{"formula": "surface reaction TiHBr3* → TiBr3* + H* on the Al-terminated γ-TiAl(110) surface", "xc": "rev-vdW-DF2", "remark": "this method missed its lab check", "activation barrier from the adsorbed reactant [eV]": 0.45}
{"formula": "a free-standing (101) film of 8 cation layers cut from polar orthorhombic (Pca21) Hf0.5Zr0.5O2", "case": "polar axis c, Hf and Zr in alternate planes, with 2 H2O taken up on each face and 1 × (H⁺ taken off on the positive face and H⁺ added on the negative face) per 37 Å² cell", "xc": "one-shot HSE06 on r2SCAN+rVV10 orbitals and geometries", "remark": "not checked against measurements", "surface energy (mean of both faces, relative to the crystal and free H2O at 0 K) [J/m²]": 0.23, "energy relative to the bulk monoclinic (P21/c) phase and free H2O at 0 K [meV per cation]": 132.8, "energy of the crystal that it was cut from relative to the bulk monoclinic (P21/c) phase [meV per cation]": 66.1, "energy change from the bare film (per cell, taking up H2O, negative if favorable) [eV]": -7.217}